{"compound": "I adatom on the Si-terminated (110) surface of Mo5Si3", "method": "r2SCAN+rVV10//rev-vdW-DF2", "remark": "the same calculation in rev-vdW-DF2 missed its lab check on binding energies", "harmonic free energy of adsorption at 10 Pa (200 °C) [eV]": -2.14, "harmonic free energy of adsorption at 10 Pa (300 °C) [eV]": -1.93, "harmonic free energy of adsorption at 10 Pa (400 °C) [eV]": -1.72}
{"compound": "amorphous In-Ga-O with In:Ga = 1:5", "system": "Ga atom (neighbours O at 1.82, 1.90, 1.95 and 1.99 Å; nearest metal Ga at 2.90 Å; 2.13 Å from the defect) at an O vacancy holding one H (charge 0; as H on metal; the missing O was bonded to 3 Ga; nearest metals Ga at 1.8 Å, Ga at 2.1 Å, Ga at 2.1 Å, In at 3.2 Å and Ga at 3.4 Å)", "method": "HSE06 on r2SCAN geometries", "remark": "a learned potential made the glass; it may ionize in a larger cell; this form is never the stable one in HSE06", "net s spin on the atom (in its PAW sphere) [electrons]": 0.025, "net p spin on the atom (in its PAW sphere) [electrons]": 0.025, "net d spin on the atom (in its PAW sphere) [electrons]": 0.010}
{"compound": "the reaction CH3CH2CH2* → CH3CH2CH* + H* on Al/Cu-terminated θ-CuAl2(101)", "method": "optB88-vdW//rev-vdW-DF2", "remark": "the same calculation in rev-vdW-DF2 missed its lab check", "activation barrier from the adsorbed reactant [eV]": 1.35}
{"compound": "wurtzite GaN", "space_group": "P6_3mc", "system": "As–Zn complex (As_N–Zn_Ga), charge 0, spin 1/2, about Cs symmetry, nucleus: Ga with 3 N at 1.92 to 1.93 Å and 1 As at 2.29 Å, 2.29 Å from the atom with the most spin", "method": "DD-PBE0 on HSE06 geometries", "quadrupole coupling eQVzz/h of ⁶⁹Ga [MHz]": 15.6, "net spin on the atom (in its Voronoi cell) [electrons]": 0.011}
{"compound": "SiH2Cl2 on bare Ge(111)-(2×2) featuring adatoms and rest atoms", "system": "undissociated, 0.60 molecules/nm²", "method": "r2SCAN+rVV10", "remark": "at best metastable, as a reacted form is lower in r2SCAN+rVV10", "shortest nonbonded distance from adsorbate Cl to surface Ge [Å]": 3.86, "largest change in Si-Cl bond length on adsorption [Å]": 0.003, "largest change in Si-H bond length on adsorption [Å]": 0.003}
{"compound": "α-cristobalite SiO2(101) with a single-silanol surface concentration of 4.9 × 10¹⁴ cm⁻²", "system": "reaction O-H* + SnMe(NMe2)3 → O-SnMe(NMe2)2* + HNMe2 (first ligand exchange), 1.63 nm² surface cell", "method": "HSE06-D3(BJ)//r2SCAN+rVV10 with a ωB97M-V cluster correction", "remark": "r2SCAN+rVV10 missed its lab check on barriers; a barrierless path may exist", "activation barrier (from the adsorbed state) [eV]": 0.21, "transition-state energy (relative to the separated reactants) [eV]": -1.22, "reverse barrier (from the adsorbed products) [eV]": 0.74, "overall barrier (largest rise from any state to a later one, desorption included) [eV]": 0.49}
{"compound": "polar orthorhombic Hf0.5Zr0.5O2 (space group Pca2_1) with 6.25% of the cations replaced by Al and 3.12% of the anions replaced by H", "system": "unstressed, disorder represented by a single Hf15Zr15Al2O62H2 quasirandom cell", "method": "r2SCAN+rVV10", "density [g/cm³]": 7.972, "effective polar phonon frequency [cm-1]": 311}
{"compound": "a-InGaZnO (In:Ga:Zn = 1:4:1)", "system": "O atom (bonded to 2 In, 1 Ga and 1 Zn at 1.85 to 2.34 Å), defect-free, melt-quenched sample 5", "method": "HSE06 on r2SCAN geometries", "remark": "such values missed their lab check; a learned potential made the glass", "quadrupole coupling C_Q of ¹⁷O [MHz]": 3.80}
{"compound": "gas-phase protolysis PtH(MeCp)(CH3)2 + H2 → PtH2(MeCp)(CH3) + CH4", "method": "ωB97M-V//ωB97X-D3(BJ)", "remark": "this method missed its lab check on activation energies; part of the path wasn't followed, so the barrier may be higher", "activation enthalpy at 298 K (from separated reactants, singlet path) [kJ/mol]": 186.2}
{"compound": "reaction MoCp2Cl2* → MoCpCl2* + (Cp)* on Mo(110) precovered with 6.8 Cl per nm²", "system": "1.75 nm² surface supercell", "method": "RPBE//rev-vdW-DF2", "remark": "an adsorbed state may be short-lived; the path may rise further; only an estimate, as no saddle converged; the reactant is unbound in this method, so this means little", "activation barrier from the adsorbed reactant [eV]": 1.77}
{"compound": "SiH3N(CH3)2 adsorbate on the Si-terminated (011) surface of IrSi (axis setting b < a < c) precovered with 7.6 Cl atoms per nm²", "system": "1.57 nm² surface supercell", "method": "r2SCAN+rVV10//rev-vdW-DF2", "remark": "the same calculation in rev-vdW-DF2 missed its lab check on clean surfaces; it may split as it lands", "adsorption energy (negative if bound) [eV]": -0.42}
{"compound": "diamond cubic Si", "system": "Ge–Pt complex (Ge_Si–Pt_Si), μ_tot(q = 0) = 0 μB, μ_tot(q = -1) = 1 μB", "method": "HISS", "remark": "the spin is unsure; the pair isn't bound at some charges; such values missed their lab check", "vertical emission energy if radiative (electron capture at charge 0) [eV]": 0.19, "vertical photoionization energy (electron release from charge -1) [eV]": 0.49, "vertical emission energy if radiative (hole capture at charge -1) [eV]": 0.93, "vertical photoionization energy (hole release from charge 0) [eV]": 1.23}